## paracostibite CoSbS, (001)-oriented surface, t_film = 17.3 Å
PBEsol results
theoretical band gap: 0.00 eV
expt.: bulk CoSbS (Pbca): band gap 0.69 eV (thermal gap from high-temperature resistivity, Arrhenius fit of resistivity)

## Zr3CN2 (P21/m)
r2SCAN results
formation energy: -1.73 eV per atom

## Ta5NbC6 (tantalum niobium carbide) (C2/m)
SevenNet-0 (machine-learned potential) results
volume: 11.3 Å³ per atom

## Lu-Al compound LuAl3 (P63/mmc), (0001)-oriented surface, t_film = 9.2 Å
r2SCAN+rVV10 results
remark: doubtful: it includes the strain energy of another functional's geometry
surface energy: 1.53 J/m²

## WMoSi4 (C2/m)
PBEsol results
lattice constant a: 8.450 Å
lattice constant b: 3.198 Å
lattice constant c: 6.396 Å

## SnGe5 (Imm2), As substituting for Ge (next to 2 Ge and 2 Sn), under +1.6% of biaxial strain in the (100) plane ({110} on the underlying cubic axes), 4% As
PBEsol results
density of states within about 0.4 eV of the Fermi level: 0.133 states/eV per atom

## Li-Au compound Li3Au (Fm-3m), (110)-oriented surface, t_film = 13.2 Å
PBEsol results
density of states within about 0.2 eV of the Fermi level: 0.348 states/eV per atom

## Ga10InAlTe10Se2, two-dimensional (2D) nanosheet
PBE results
remark: doubtful
electron affinity: 3.90 eV

## ZrTiN2 (P4/mmm)
PBE results
density of states within about 0.2 eV of the Fermi level: 0.435 states/eV per atom

## WSSe (P-3m1), sheet, 1 layer
PBE+D3(BJ) results
remark: doubtful
electron affinity: 3.94 eV

## Gd2BiO2 (I4/mmm), (101) surface, 7.4 Å film
PBEsol results
net magnetic moment: 2.79 μB per atom

## tetragonal WSi2 (I4/mmm), (001)-oriented surface, t_film = 3.9 Å
PBE results
remark: doubtful: it includes the strain energy of another functional's geometry
surface energy: 2.39 J/m²